Computed values

compound  theory  remark  result
lithium fluoride (100)/silicon triboride (110) stack, coincidence cell 2  r²SCAN+rVV10  -  work of interfacial separation 0.534 J/m²; shortest nearest-neighbour distance across the interface 1.47 Å; potential step due to the interface dipole -1.85 eV
tantalum (110)/germanium (100) stack, coincidence cell 3  r²SCAN+rVV10  this method failed a lab check: work of separation  work of interfacial separation 3.15 J/m²
nickel (111)/tantalum dioxide (100) stack  r²SCAN+rVV10  -  work of interfacial separation 1.98 J/m²; shortest nearest-neighbour distance across the interface 1.98 Å; Φ(Ni) − Φ(TaO2) 0.362 eV
lithium chloride (100)/copper gallium sulfide (101) stack, coincidence cell 2  r²SCAN+rVV10  -  work of interfacial separation 0.206 J/m²; shortest nearest-neighbour distance across the interface 2.44 Å; potential step due to the interface dipole -0.847 eV
potassium fluoride (100)/calcium hydride iodide (001) stack  r²SCAN+rVV10  -  work of interfacial separation 0.172 J/m²; shortest nearest-neighbour distance across the interface 3.59 Å; potential step due to the interface dipole -0.364 eV
F-43m GaAs(111)A on R3m Sb2TeSe2(0001), fit 2  r²SCAN+rVV10  -  work of interfacial separation 0.419 J/m²; shortest nearest-neighbour distance across the interface 3.04 Å
barium fluoride (111)/CaMg2As2 (0001) stack, coincidence cell 2  r²SCAN+rVV10  -  work of interfacial separation 0.617 J/m²; shortest nearest-neighbour distance across the interface 1.91 Å; potential step due to the interface dipole -1.20 eV
P63mc ZnO(10-10) on P-3m1 Hf2N2S(0001)  r²SCAN+rVV10  -  work of interfacial separation 1.80 J/m²; shortest nearest-neighbour distance across the interface 2.03 Å; potential step due to the interface dipole -0.481 eV
silicon (100)/holmium nitride (100) stack  r²SCAN+rVV10  -  work of interfacial separation 1.39 J/m²; shortest nearest-neighbour distance across the interface 1.82 Å; potential step due to the interface dipole 2.09 eV
tetragonal zirconia (101)/Sb2Te2Se (0001) stack  r²SCAN+rVV10  -  work of interfacial separation 0.332 J/m²; shortest nearest-neighbour distance across the interface 3.16 Å; potential step due to the interface dipole 0.0941 eV
bcc tungsten (111)/TiTc (111) stack, coincidence cell 3  r²SCAN+rVV10  -  work of interfacial separation 8.27 J/m²; shortest nearest-neighbour distance across the interface 2.60 Å; Φ(W) − Φ(TiTc) -0.0464 eV
Ba2Nb5O9 (001)/tin dioxide (110) stack  r²SCAN+rVV10  this method failed a lab check: work of separation  work of interfacial separation 1.73 J/m²
Cm ScAl3N4(010) [wurtzite (11-20)] on F-43m CdS(110)  r²SCAN+rVV10  -  work of interfacial separation 0.988 J/m²; shortest nearest-neighbour distance across the interface 2.23 Å; potential step due to the interface dipole -0.995 eV
barium selenide (100)/monoclinic zirconia (11-1) stack  r²SCAN+rVV10  -  work of interfacial separation 0.629 J/m²; shortest nearest-neighbour distance across the interface 2.64 Å; potential step due to the interface dipole -0.728 eV
P63/mmc Ti(10-11) on Ia-3 In2O3(110)  r²SCAN+rVV10  this method failed a lab check: work of separation  work of interfacial separation 5.04 J/m²
monoclinic bismuth vanadate (010)/CuBS2 (101) stack  r²SCAN+rVV10  -  work of interfacial separation 0.762 J/m²; shortest nearest-neighbour distance across the interface 1.96 Å; potential step due to the interface dipole 0.113 eV
manganese(II) oxide (100)/cubic gallium nitride (110) stack, coincidence cell 2  r²SCAN+rVV10  -  work of interfacial separation 1.86 J/m²; shortest nearest-neighbour distance across the interface 2.04 Å; potential step due to the interface dipole -1.52 eV
Fm-3m NaF(100) on P212121 BaSiO3(001)  r²SCAN+rVV10  -  work of interfacial separation 0.415 J/m²; shortest nearest-neighbour distance across the interface 2.36 Å; potential step due to the interface dipole -0.0967 eV
praseodymium oxychloride (001)/orthorhombic cesium lead bromide (010) stack  r²SCAN+rVV10  -  work of interfacial separation 0.380 J/m²; shortest nearest-neighbour distance across the interface 2.89 Å; potential step due to the interface dipole 0.402 eV
strontium pyrotantalate (010)/magnesium oxide (100) stack  r²SCAN+rVV10  -  work of interfacial separation 0.884 J/m²; shortest nearest-neighbour distance across the interface 2.12 Å; potential step due to the interface dipole -0.172 eV
P-6m2 WN(10-12) on F-43m BeTe(100)  r²SCAN+rVV10  this method failed a lab check: work of separation  work of interfacial separation 2.16 J/m²
aluminum (111)/tungsten diselenide (0001) stack  r²SCAN+rVV10  this method failed a lab check: work of separation  work of interfacial separation 0.405 J/m²
Fm-3m NaCl(100) on I4/mmm Sm2O2Te(103), fit 2  r²SCAN+rVV10  -  work of interfacial separation 0.574 J/m²; shortest nearest-neighbour distance across the interface 2.28 Å; potential step due to the interface dipole -0.783 eV
P63/mmc Mg(0001) on P6/mmm LaGa2(10-11), fit 3  r²SCAN+rVV10  -  work of interfacial separation 1.42 J/m²; shortest nearest-neighbour distance across the interface 2.70 Å; Φ(Mg) − Φ(LaGa2) 0.103 eV
Co2AlSi2 (11-20)/LaMg3 (111) stack  r²SCAN+rVV10  -  work of interfacial separation 2.48 J/m²; shortest nearest-neighbour distance across the interface 2.47 Å; Φ(Co2AlSi2) − Φ(LaMg3) 2.01 eV
P-6m2 NbN(10-10) on C2/m Ga2O3(100)  r²SCAN+rVV10  this method failed a lab check: work of separation  work of interfacial separation 2.27 J/m²
sodium bromide (100)/Bi2Al4O9 (100) stack, coincidence cell 2  r²SCAN+rVV10  -  work of interfacial separation 0.119 J/m²; shortest nearest-neighbour distance across the interface 3.30 Å; potential step due to the interface dipole -0.270 eV
barium fluoride (111)/potassium chloride (100) stack  r²SCAN+rVV10  -  work of interfacial separation 0.253 J/m²; shortest nearest-neighbour distance across the interface 2.69 Å; potential step due to the interface dipole 0.0319 eV
aluminum (100)/titanium disilicide (010) [Cmcm] stack  r²SCAN+rVV10  -  work of interfacial separation 2.79 J/m²; shortest nearest-neighbour distance across the interface 2.65 Å; Φ(Al) − Φ(TiSi2) 0.569 eV
P-3m1 TiTe2(0001) on I4/mcm TiSb2(101)  r²SCAN+rVV10  -  work of interfacial separation 0.645 J/m²; shortest nearest-neighbour distance across the interface 2.87 Å; Φ(TiTe2) − Φ(TiSb2) 0.737 eV
InGa3N4 (010) [wurtzite (11-20)]/Bi2GeO5 (100) stack  r²SCAN+rVV10  -  work of interfacial separation 2.51 J/m²; shortest nearest-neighbour distance across the interface 1.90 Å; potential step due to the interface dipole -0.788 eV
R-3c Ni3C(01-12) on P42/mnm GeO2(110), fit 2  r²SCAN+rVV10  this method failed a lab check: work of separation  work of interfacial separation 1.69 J/m²